First-principles data

LiAlSiI$_4$Br$_4$ (No. 198) by r2SCAN -> atomic volume 37.8 A^3/atom
ReP (P213) by r2SCAN -> ΔE$_f$ -0.31 eV per atom